{"compound": "amorphous indium gallium oxide with an atomic In:Ga ratio of 1:5", "system": "H atom (of a hydroxyl; nearest O at 0.965 and 2.26 Å; its O has Ga at 1.95 Å (which has 5 O), Ga at 2.18 Å (5 O)) at interstitial H (charge -1; as a hydroxyl; nearest metals Ga at 2.6 Å, Ga at 2.7 Å, Ga at 2.8 Å, Ga at 2.9 Å and Ga at 3.0 Å)", "method": "r²SCAN", "remark": "such values missed their lab check, which had only other elements; a learned potential made the glass; metals trap two of the electrons, and in HSE06 such forms are almost never as stable as charge +1; includes a lasting rearrangement of the glass", "C_Q(²H) [MHz]": 0.296, "quadrupolar asymmetry parameter η_Q": 0.04}
{"compound": "one adsorbed silver atom at a step with a triangular microfacet (B type) on the (0001) surface of zinc", "method": "GGA-PBEsol", "remark": "the same calculation in r2SCAN+rVV10 missed its lab check on barriers", "diffusion barrier for hops on the terrace above the step [eV]": 0.009, "activation energy for adatom hopping along the foot of the step [eV]": 0.308, "energy barrier for an adatom at the upper step edge to hop down to the lower terrace [eV]": 0.087, "Ehrlich–Schwoebel barrier for hopping (step-descent saddle energy minus terrace saddle energy) [eV]": -0.071, "E_ex for descent of the step (from the upper edge) [eV]": 0.004, "excess energy of the exchange-descent transition state over the terrace-diffusion transition state [eV]": -0.154}
{"compound": "gas-phase ligand exchange between Sc(C2H5)2Br and Zn(C2H5)2 to form Sc(C2H5)3 and Zn(C2H5)Br", "method": "collision-limit rate theory on ωB97M-V//ωB97X-D3(BJ)", "remark": "not checked against measurements; no saddle was found, and the real rate may be far lower", "log10 of an upper limit on the reaction probability per collision at 100 °C in the high-pressure limit": -9.5, "log10 of an upper limit on the reaction probability per collision at 200 °C in the high-pressure limit": -7.4, "log10 of an upper limit on the reaction probability per collision at 300 °C in the high-pressure limit": -6.1, "log10 of an upper limit on the reaction probability per collision at 400 °C in the high-pressure limit": -5.1}
{"compound": "aqueous [Sn(C6H4O2)(OH)4]²⁻", "system": "octahedral, singlet, ligand bound by 2 phenolic O; ligand, in any protonation state: catecholate", "method": "ωB97M-V/SMD//B3LYP-D4 with no outer waters", "Wiberg bond order from Sn to the ligand's phenolic O": 0.42, "lowest Sn–hydroxide bond order (Wiberg)": 0.51, "maximum Sn–OH Wiberg bond index": 0.53}
{"compound": "GaSb (gallium(III) antimonide)", "space_group": "F-43m, cubic", "system": "Sb PKA, single 13.1 eV recoil event, 4 Ga nearest neighbours, 144-atom supercell at 0 K, initial velocity ~3° from [100] and 52° from the vector to one of those neighbours, aimed to miss the Ga atom 4.7 Å ahead by 2.0 Å", "method": "r2SCAN molecular dynamics", "potential energy increase ΔU with respect to the ideal lattice after 864.98 fs [eV]": 7.26, "potential energy increase ΔU with respect to the ideal lattice after 1292.48 fs [eV]": 6.42, "potential energy increase ΔU with respect to the ideal lattice after 1937.48 fs [eV]": 4.99}
{"compound": "H in a subsurface interstitial site of stepped Rh(211)", "system": "1.4 hydrogen atoms per nm², in the most stable of the sites lying up to 2.15 Å under the surface", "method": "BEEF-vdW on rescaled rev-vdW-DF2 geometries", "remark": "the same calculation in rev-vdW-DF2 missed its lab check on pure metals", "incorporation energy of H with μ_H = ½ E(H2) (gas-phase molecule, negative if exothermic) [eV]": 0.36, "energy referenced to hydrogen adsorbed on the surface [eV]": 0.74}
{"compound": "gaseous ScPhCl2⁻", "system": "doublet, rearranged, anion of: dichloro(phenyl)scandium", "method": "ωB97X-D3(BJ)", "shortest scandium–carbon distance [angstrom]": 2.272, "shortest scandium–chlorine distance [angstrom]": 2.407}
{"compound": "NiAl (nickel monoaluminide)", "space_group": "Pm-3m, cubic", "system": "randomly distributed substitutional S on Al sites, Al-site fraction 12%, overall site fraction 6.1/100", "method": "GGA-PBEsol", "remark": "many defects may have changed form on relaxing; not fully relaxed", "electronic density of states at the Fermi energy, N(E_F) [states/(eV atom)]": 0.39}